Computed values

When C-substituted InAlP₂ (P-4m2, 12.5% of the In sublattice, dopant concentration 1.4×10²¹ cm⁻³) (ordered alloy, periodic neutral dopants, undoped r2SCAN lattice, site symmetry m, no SOC) is calculated with r²SCAN (remark: not checked against measurements; another form is close in energy, and other methods may prefer it), the theoretical mean height above the valence band edge of the minority-spin impurity band in the forbidden gap is 1.38 eV, the theoretical bottom of the in-gap minority-spin impurity band, measured from the valence band maximum is 1.06 eV, the theoretical top of the minority-spin in-gap impurity band relative to the VBM is 1.50 eV, the occupied fraction of the minority-spin impurity band in the gap is 0.0 %, the in-gap IB weight on C (minority spin, ↓) is 31 % and the projection of the spin-down (minority) in-gap impurity band onto the atoms adjacent to C is 20 %. When AlSb (F-43m) with a substitutional oxygen concentration of 1.1×10²¹ cm⁻³ (6.25% of the antimony sublattice) (periodic neutral dopants, r2SCAN+rVV10 lattice of the undoped material, dopant site symmetry 3m, SOC not included) is calculated with r²SCAN (remark: not checked against measurements), the theoretical mean height above the valence band edge of the minority-spin impurity band in the forbidden gap is 1.01 eV, the theoretical bottom of the in-gap minority-spin impurity band, measured from the valence band maximum is 0.45 eV, the theoretical top of the minority-spin in-gap impurity band relative to the VBM is 1.19 eV, the occupied fraction of the minority-spin impurity band in the gap is 0.0 %, the in-gap IB weight on O (minority spin, ↓) is 8 % and the projection of the spin-down (minority) in-gap impurity band onto the atoms adjacent to O is 25 %. We ran r2SCAN on r2SCAN+rVV10 geometries on 2H-MoTe₂:Sn (P63/mmc, [Sn] = 5.4×10²⁰ cm⁻³, 4.17% of Mo sites) (layered bulk crystal, periodic neutral dopants, pristine r2SCAN+rVV10 cell, no SOC) (remark: not checked against measurements) and found that its theoretical mean height above the valence band edge of the minority-spin impurity band in the forbidden gap is 0.43 eV, its theoretical bottom of the in-gap minority-spin impurity band, measured from the valence band maximum is 0.00 eV, its theoretical top of the minority-spin in-gap impurity band relative to the VBM is 0.56 eV, its occupied fraction of the minority-spin impurity band in the gap is 33 %, its in-gap IB weight on Sn (minority spin, ↓) is 2 % and its projection of the spin-down (minority) in-gap impurity band onto the atoms adjacent to Sn is 6 %. When GaN (hexagonal, P63mc) with 2.78% Hg occupancy on the Ga site (1.2×10²¹ cm⁻³) (periodically doped with neutral impurities, r2SCAN cell parameters from before doping, excluding SOC) is calculated with TASK on r2SCAN geometries (remark: not checked against measurements; its carriers are neither clearly free nor bound; the valence band edge is ill-defined), the theoretical mean height above the valence band edge of the minority-spin impurity band in the forbidden gap is 0.22 eV, the theoretical bottom of the in-gap minority-spin impurity band, measured from the valence band maximum is -0.02 eV, the theoretical top of the minority-spin in-gap impurity band relative to the VBM is 0.46 eV, the occupied fraction of the minority-spin impurity band in the gap is 50 %, the in-gap IB weight on Hg (minority spin, ↓) is 15 % and the projection of the spin-down (minority) in-gap impurity band onto the atoms adjacent to Hg is 42 %. We ran r²SCAN on GaN in the P63mc structure containing 6.1×10²⁰ mercury impurities per cubic centimeter on 1.39% of the gallium lattice positions (periodically doped with neutral impurities, r2SCAN cell parameters from before doping, excluding SOC) (remark: not checked against measurements; its carriers are neither clearly free nor bound; the valence band edge is ill-defined) and found that its theoretical mean height above the valence band edge of the minority-spin impurity band in the forbidden gap is 0.14 eV, its theoretical bottom of the in-gap minority-spin impurity band, measured from the valence band maximum is 0.06 eV, its theoretical top of the minority-spin in-gap impurity band relative to the VBM is 0.23 eV, its occupied fraction of the minority-spin impurity band in the gap is 51 %, its in-gap IB weight on Hg (minority spin, ↓) is 13 % and its projection of the spin-down (minority) in-gap impurity band onto the atoms adjacent to Hg is 38 %. We ran r²SCAN on a 3C-SiC crystal (F-43m) with 3.0×10²¹ oxygen atoms per cubic centimeter incorporated on 6.25% of its silicon sites (periodic impurities in the neutral charge state, lattice vectors from r2SCAN before doping, defect point group C_2v, SOC off) (remark: not checked against measurements) and found that its theoretical mean height above the valence band edge of the minority-spin impurity band in the forbidden gap is 1.66 eV, its theoretical bottom of the in-gap minority-spin impurity band, measured from the valence band maximum is 1.36 eV, its theoretical top of the minority-spin in-gap impurity band relative to the VBM is 1.84 eV, its occupied fraction of the minority-spin impurity band in the gap is 0.0 %, its in-gap IB weight on O (minority spin, ↓) is 9 % and its projection of the spin-down (minority) in-gap impurity band onto the atoms adjacent to O is 45 %.